Calculated properties

Ti2S (space group P63/mmc), same cell size and shape as Zr2S by r²SCAN (remark: doubtful) -> phonon-limited resistivity at 300 K 139.0 μΩ cm; vs experiment: unstrained Ti2S (Pnnm): resistivity = 300 μΩ cm (293 K)